PdAu, slab cut parallel to the (11-20) plane, about 8 Å thick, with Cu for the outermost Au | LDA | D(E) averaged from about 0.2 eV below to about 0.2 eV above E<sub>F</sub>: 0.876 states/eV per atom
hexagonal Ru<sub>3</sub>Ga(0001) surface (No. 194), 6.5 Å film | LDA | D(E) averaged from about 0.2 eV below to about 0.2 eV above E<sub>F</sub>: 1.327 states/eV per atom | largest atomic spin magnetic moment: 0.000 μ_B
cubic ScB<sub>12</sub>(001) surface, 7.4 Å film | PBEsol | D(E) averaged from about 0.2 eV below to about 0.2 eV above E<sub>F</sub>: 0.238 states/eV per atom
hexagonal RhCo(11-20) surface (No. 187), 5.3 Å film | PBE | D(E) averaged from about 0.2 eV below to about 0.2 eV above E<sub>F</sub>: 1.288 states/eV per atom | spin polarisation near the Fermi level: -60.44 % | largest atomic spin magnetic moment: 2.109 μ_B